r2SCAN+rVV10 gives the (010) facet of CsAgUTe3 (space group Cmcm, no. 63) (half a plane of Cs termination above 2 Te) a surface relaxation Δz of the outer Cs atoms (relative to the slab center, outward positive) of -0.31 angstrom. r2SCAN with HSE06 band edges predicts that Ga on the Be site in BeAl2SiN4 (space group I-42m, no. 121) has an ε(+1/0) − E_v of 4.62 eV and an E_c − ε(+1/0) of 0.07 eV. r²SCAN predicts that a self-localized hole in Zr2ON2 (space group P1, no. 1) has a level position above the VBM of 0.64 eV and a lattice deformation energy of 0.64 eV. r²SCAN predicts that the (10-10) facet of CoRu7 (space group P-6m2, no. 187) (2 Ru termination above 2 Ru and CoRu) has a workfunction of 4.87 eV. r²SCAN gives the (130) facet of LaSi2P6 (space group Cmc2_1, no. 36) (3 P termination above LaSiP2, LaSiP, P, 3 P, P, LaP, P, LaSiP, Si2P2, SiP, P, SiP, P, SiP3, SiP3, P, SiP, P, SiP, Si2P2, LaSiP, P, LaP, P, 3 P, P, LaSiP, LaSiP2, 3 P and P) a workfunction of 4.51 eV. r²SCAN predicts that the (100) facet of Hf2Ta2C3 (space group C2/m, no. 12) (half a plane of C termination above Hf) has a mean tensile surface stress (τ_11 + τ_22)/2 of 1.3 N/m. r²SCAN gives the (101) facet of natisite-type Na2TiGeO5 (half a plane of Na termination above 2 O) a calculated E_g(surface) of 3.86 eV. r²SCAN gives the (010) facet of Rb8ZrMo6O24 (space group C2/m, no. 12) (2 O termination above Rb2O2) a surface relaxation Δz of the outer O atoms (relative to the slab center, outward positive) of -0.12 angstrom. r2SCAN+rVV10 with HSE06 band edges gives a Cd vacancy defect in CdAl4Sb4S (space group R3m, no. 160) (remark: further charges may be stable) an unpaired electron count at charge -1 of 1 and an unpaired electron count at charge -2 of 0.00. r2SCAN with HSE06 band edges predicts that a Li-on-Ga antisite defect in K2LiGaF6 (space group Fm-3m, no. 225) (remark: further charges may be stable) has an ε(-1/-2) − E_v of 4.25 eV and an E_c − ε(-1/-2) of 4.78 eV. r²SCAN gives the (100) facet of ZrCu4Ag (space group F-43m, no. 216) (2 Cu termination above Zr) a workfunction of 4.50 eV. r2SCAN with HSE06 band edges predicts that a Cu vacancy defect in Cu2AlBS4 (space group I-4, no. 82) (growth environment most conducive to this defect, lattice site 2c (0, 0.5, 0.25)) has an energy of defect formation with the Fermi level at the gap centre of -0.32 eV. r2SCAN with HSE06 band edges predicts that Sb on the Ge site in ZnGeAsP (space group Cc, no. 9) has a zero-phonon transition energy for hole capture by the q = 0 defect of 1.24 eV, a Franck–Condon shift for hole capture at charge 0 of 0.21 eV, a mean phonon energy of the q → q + 1 hole-capture transition with q = 0 of 28 meV, a lower bound on the Huang–Rhys factor S for hole capture in charge state 0 of 7.6, a classical NMP hole-capture barrier (initial charge state 0) of 1.24 eV and an emission peak energy for radiative hole capture in charge state 0 of 1.02 eV. r2SCAN on a learned potential's paths gives Ba migration by the interstitial mechanism in BaSnSi3O9 (space group P-6c2) (charge: 2, path: the easiest that leads in all three directions) a migration barrier E_m for 3D percolation of 3.65 eV. HSE gives the (0001) facet of TlSbTe2 (space group R-3m, no. 166) (half a plane of Tl termination above Te, from the bulk band edges) an ionisation energy of 3.70 eV. r2SCAN with HSE06 band edges predicts that C on the P site in RuP3 (space group P-1, no. 2) (Wyckoff position 2i (0.16, 0.78, 0.34)) has an ε(0/-1) − E_v of 0.04 eV and an E_c − ε(0/-1) of 1.89 eV. r²SCAN predicts that the (11-1) facet of CuZn3O(PO4)2 (space group C2/m, no. 12) (O termination above O (out of ZnO), Zn (out of ZnO) and P, from the bulk band edges) has a conduction band minimum below the vacuum level of 5.49 eV. r2SCAN with HSE06 band edges gives Pb on Bi's site in Bi6MgO8(SO4)2 (space group C2) (site 4c at 0.15 0.51 0.65) (remark: further charges may be stable) an unpaired electron count at charge +1 of 0.00, an unpaired electron count at charge 0 of 1 and an unpaired electron count at charge -1 of 0.00. r2SCAN+rVV10 with HSE06 band edges gives a H interstitial defect in TlBiS2 (space group R-3m, no. 166) (remark: further charges may be stable) an ε(+1/-1) − E_v of 0.78 eV and an E_c − ε(+1/-1) of 0.05 eV. r²SCAN predicts that the (0001) facet of Mg15Si (space group P-6m2, no. 187) (3 Mg termination above Mg) has a workfunction of 3.85 eV. r²SCAN predicts that the (001) facet of SrRuO3 (space group P2_1/m, no. 11) (O termination above Sr, from the bulk band edges) has a conduction band minimum below the vacuum level of 3.96 eV. r²SCAN gives a neutral Y vacancy defect in YRh3B2 (space group P6/mmm, no. 191) (Y-rich) a formation energy before relaxation of 4.24 eV and a total magnetic moment change ΔM of 0.0 μ_B. r²SCAN predicts that the (10-10) facet of Ti2AlN (space group P6_3/mmc, no. 194) (half a plane of N termination above Ti2Al) has a workfunction of 4.34 eV. PBE0 predicts that a pair made of C on the O site and Si on the In site in bixbyite In2O3 (space group Ia-3, no. 206) (remark: the host may rearrange around C_O–Si_In(+7); C_O–Si_In(+7) may not be converged; C_O(+6) may not be converged) has a pairing energy ((C_O-Si_In)⁺⁷ from C_O⁺⁶ + Si_In⁺¹, positive means attraction) of -0.20 eV.